hexagonal ScAgAl (space group P-6m2) was studied in DFT-r2SCAN, where its Vzz(Sc) equals -2.29 ×10²¹ V/m², its electric field gradient asymmetry η at the scandium nucleus equals 0.00, its Sc NQCC (absolute value) equals 12.2 MHz, its highest Sc NQR frequency equals 2.61 MHz, its Vzz(Ag) equals 12.1 ×10²¹ V/m² and its electric field gradient asymmetry η at the silver nucleus equals 0.00.

orthorhombic Zr4TiGa3 (space group Pmm2) was studied in DFT-r2SCAN, where its absorptive part of the interband relative permittivity at 3 eV equals 12 and its absorptive part of the interband relative permittivity at 5 eV equals 8.3.

Within DFT-r2SCAN, tetragonal YPd2Ag (space group P4/mmm) is found to have an interband ε2 averaged over 800–2500 nm of 32.

Within DFT-r2SCAN, LaPd2As2 (space group I4/mmm) is found to have an electronic DOS at the Fermi energy of 0.30 per eV per atom.

triclinic Rh7Ir4Pt (space group P-1) was studied in DFT-r2SCAN, where its calculated band-gap energy (incl. SOC) equals 0.00 eV.

Within DFT-r2SCAN, tetragonal Zr3Co (space group I-42m) is found to have a ⟨q_Bader⟩(Zr) of 0.69 e and a ⟨q_Bader⟩(Co) of -2.08 e.

The Mössbauer signal from 57Fe nuclei in tetragonal Hf2FePdBi2 (space group I-42d) was studied in DFT-r2SCAN, where its δ(Fe) relative to α-Fe equals 0.23 mm/s, its electric quadrupole splitting at the iron nucleus equals 0.06 mm/s, its Vzz(Fe) equals 0.37 ×10²¹ V/m² and its electric field gradient asymmetry η at the iron nucleus equals 0.00.

Within r2SCAN+rVV10, rhombohedral Pb2YPaS6 (space group R3) is found to have a shortest Pa–S distance of 2.63 Å, a shortest Y–S distance of 2.70 Å and a shortest Pb–S distance of 2.95 Å.

Within DFT-r2SCAN, tetragonal VFeIr2 (space group P4/mmm) is found to have a reflectivity at 450 nm of 65 %, a reflectivity at 550 nm of 66 %, a reflectivity at 633 nm of 62 % and a reflectivity at 650 nm of 62 %.

Within r2SCAN+rVV10, RbBr2F (space group P4/mmm) is found to have a hole eff. mass (ab plane) of 1.4 mₑ and a hole eff. mass (c direction) of 2.5 mₑ.

Within r2SCAN+rVV10, tetragonal ordered SrSnAs0.5P0.5 (space group P4mm) is found to have a reflectivity at 450 nm of 31 %, a reflectivity at 550 nm of 42 %, a reflectivity at 633 nm of 44 % and a reflectivity at 650 nm of 42 %.

orthorhombic Co3Ni4Pt4 (space group Immm) was studied in DFT-r2SCAN, where its electronic DOS at the Fermi energy equals 0.92 per eV per atom.